{"formula": "rhombohedral barium metatitanate", "case": "Sb_Ba center", "xc": "r2SCAN with HSE06 band edges", "remark": "a further charge may be stable", "highest stable charge state [e]": 3, "lowest stable charge state [e]": 1}
{"formula": "F substituting for Se in an isolated 2H-WSe2 monolayer biaxially compressed by 2%", "xc": "HSE06 hybrid DFT", "remark": "such sites, shapes and spins missed their lab check", "net spin magnetic moment (q = +1) [Bohr magnetons]": 0.0, "shortest F–W interatomic distance at charge +1 [angstrom]": 2.19, "Bader (QTAIM) charge of the F atom, q = +1 [e]": -0.75, "net spin magnetic moment (q = 0) [Bohr magnetons]": 1, "shortest F–W interatomic distance at charge 0 [angstrom]": 2.13, "Bader (QTAIM) charge of the F atom, q = 0 [e]": -0.76}
{"formula": "bond scission in Co(CO)3(NO)* to give Co(CO)3* and NO* on Si-terminated CoSi2(111) with a pre-existing Co adlayer of 5.4 atoms per nm²", "case": "cell cross-section 1.12 nm^2", "xc": "harmonic transition-state theory on RPBE//rev-vdW-DF2", "remark": "an adsorbed state may be short-lived; it may split as it lands; may be too fast, as any rise to the separated fragments isn't counted", "log10 of the forward rate coefficient in s⁻¹ at 200 °C": 7.6, "log10 of the forward rate coefficient in s⁻¹ at 300 °C": 8.7, "log10 of the forward rate coefficient in s⁻¹ at 400 °C": 9.4}
{"formula": "adsorbate-free Ge(100) with buckled Ge-Ge dimers in a p(2×2) arrangement", "case": "C atom (in C8H13Pt; bonded to H, 2 C and Pt; one of 4 alike) of reacted Pt(MeCp)Me3 (split into C8H13Pt (on Ge) and CH3 (on Ge)), areal coverage of 0.78 per square nanometer", "xc": "r2SCAN+rVV10", "remark": "other products may be lower", "bond length d(C-H) [angstrom]": 1.08, "lower end of the C–C bond-length range [angstrom]": 1.42, "maximum bond distance r_max(C–C) [angstrom]": 1.43, "bond length d(C-Pt) [angstrom]": 2.37, "height along the surface normal, measured from the adsorbate-free slab's topmost heavy atom [angstrom]": 3.5}
{"formula": "an Al vacancy near the interface of Si3N4 on the polar faces of Al0.25Ga0.75N", "case": "5.8 Å into the Al0.25Ga0.75N from interface 1, the metal face, (0001), of Al0.25Ga0.75N against Si3N4, at a site bonded to 4 N", "xc": "TASK", "remark": "one site in one model; the defect moves or rebonds away from this site; the same calculation in HSE06 missed its lab check", "+3/0 CTL relative to the Al0.25Ga0.75N VBM [eV]": 0.23}
{"formula": "alpha-gallium mononitride", "case": "P_N–F_i, charge +3, C1 symmetry, local vibrational mode: the 2nd highest of 5, in a phonon gap", "xc": "r2SCAN meta-GGA", "remark": "its lab check passed, but had no case like this; the structure may be metastable in r2SCAN", "ν_harm [1/cm]": 482}
{"formula": "the reaction CH3CH2CH* → CH3CH2C* + H* on Al/Cu-terminated θ-CuAl2(101)", "xc": "optB88-vdW//rev-vdW-DF2", "remark": "the same calculation in rev-vdW-DF2 missed its lab check", "activation energy (Ea) relative to the adsorbed reactant state [eV]": 1.20}
{"formula": "amorphous indium gallium zinc oxide with an atomic ratio of In:Ga:Zn = 2:1:3", "case": "Zn atom (bonded to 4 O; 2.93 Å from the defect) at interstitial H (charge +1; as a hydroxyl; nearest metals In at 2.4 Å, Zn at 2.4 Å, Zn at 2.5 Å, Zn at 2.6 Å and Zn at 2.7 Å)", "xc": "LAK on r2SCAN geometries", "remark": "such values missed their lab check; a learned potential made the glass; the sign means little, as η is near 1", "⁶⁷Zn quadrupole coupling C_Q (eQV_zz/h) [MHz]": 22.8}
{"formula": "4H-carborundum", "case": "Si_C–C_i, 4H polytype, charge +1, spin 1/2, on the quasi-cubic site of C, about Cs symmetry, nucleus: C with 4 Si at 1.82 to 1.87 Å, 2.7 Å from the atom with the most spin, mean of 2 alike", "xc": "HSE06 hybrid DFT", "remark": "this charge is never the stable one", "isotropic HFCC for ¹³C [MHz]": 13.3, "¹³C anisotropic hyperfine parameter b (A∥ = a + 2b) [MHz]": 1.94, "spin-up minus spin-down electron count in the atom's Voronoi cell [electrons]": 0.017, "l = 0 projected spin population in the atom's PAW sphere [electrons]": 0.002, "spin-up minus spin-down p occupation in the atom's PAW sphere [electrons]": 0.007}
{"formula": "LaF3(0001) surface", "case": "ligand transfer F* + GeCl4 → Cl* + GeFCl3, which hands Cl to a top La atom (originally bonded to 9 F), 1.33 nm^2 surface supercell", "xc": "transition-state theory on ωB97M-V//r2SCAN+rVV10", "remark": "r2SCAN+rVV10 missed its lab check on barriers; other bonds change too; the saddle may be that of another motion", "log10(rate/s⁻¹) per free site, from the gas at 1 Torr and 150 °C": 0.4, "log10(rate/s⁻¹) per free site, from the gas at 1 Torr and 250 °C": 0.5, "log10(rate/s⁻¹) per free site, from the gas at 1 Torr and 350 °C": 0.6, "log10 of the rate coefficient in s⁻¹ for crossing the activation barrier from the adsorbed state, 150 °C": 4.3, "log10 of the rate coefficient in s⁻¹ for crossing the activation barrier from the adsorbed state, 250 °C": 5.8, "log10 of the rate coefficient in s⁻¹ for crossing the activation barrier from the adsorbed state, 350 °C": 6.9}
{"formula": "amorphous Ga-Zn oxide (Ga:Zn = 2:1)", "case": "O atom (bonded to 2 Ga and 1 Zn; 3.14 Å from the defect) at an O vacancy holding one H (charge -1; as H on metal; the missing O was bonded to 2 Ga and 1 Zn; nearest metals Ga at 1.6 Å, Zn at 1.8 Å, Ga at 3.1 Å, Zn at 3.4 Å and Ga at 3.5 Å)", "xc": "LAK on r2SCAN geometries", "remark": "such values missed their lab check; a learned potential made the glass; metals trap two of the electrons", "nuclear quadrupole coupling constant C_Q of ¹⁷O [MHz]": 4.31}
{"formula": "the reaction Si2H6* → SiH3SiH2* + H* on Ni/Si-terminated NiSi(111) precovered with 8.6 CO per nm²", "case": "1.16 nm² cell", "xc": "r2SCAN+rVV10//rev-vdW-DF2", "remark": "not checked against measurements; the surface itself rearranges; the layer rearranges into a higher form than its reference, and a lower one may exist", "reaction energy with each species adsorbed separately [eV]": 0.21}
{"formula": "a-In-Zn-O (cation ratio In:Zn = 1:3)", "case": "Zn atom (neighbours O at 1.96, 1.96, 1.97 and 2.04 Å; nearest metal Zn at 3.00 Å), quenched structure 6, no defects", "xc": "r2SCAN meta-GGA", "remark": "not checked against measurements; a learned potential made the glass", "Zn 1s binding energy shift in the initial-state approximation, relative to the Zn mean in the pristine film [eV]": -0.23}
{"formula": "tetragonal vanadium trialuminide", "sg": "I4/mmm", "case": "atomic site-swapping disorder, D0₂₂ structure, antisite disorder with LRO S = 0.00 (1 ordered, 0 random), initial magnetic moments parallel", "xc": "r2SCAN on PBEsol geometries", "remark": "a cell changed shape, which a film might not allow; this functional tends to overestimate metals' moments", "density of states at the Fermi level [states/(eV atom)]": 0.52, "ΔE per atom with respect to the ideal crystal [eV/atom]": 0.214}
{"formula": "Zn-site W with added H close to the a-HfO2/a-InGaZn4O7 interface", "case": "within non-crystalline InGaZn4O7, 2.7 Å from interface no. 1", "xc": "TASK", "remark": "one site in one model; a metastable level in HSE06; the glass itself may hold the carrier; includes a wider rearrangement of the stack; not checked against measurements", "+3/+2 CTL referenced to the VBM of amorphous InGaZn4O7 [eV]": 1.85}
{"formula": "single Sn adatom at a close-packed step on the Cu(100) surface", "xc": "DFT (PBEsol)", "remark": "the same calculation in r2SCAN+rVV10 missed its lab check on barriers", "hop barrier on the terrace at the top of the step [eV]": 0.482, "edge-diffusion activation barrier at the lower step edge (hop mechanism) [eV]": 0.225, "downhill hopping barrier across the step, from the upper edge [eV]": 0.897, "ΔEES for the hopping mechanism, ETS(descent) − ETS(terrace) [eV]": 0.418, "exchange barrier for interlayer transport down the step, measured from the upper-edge site [eV]": 0.478, "excess energy of the exchange-descent transition state over the terrace-diffusion transition state [eV]": -0.001}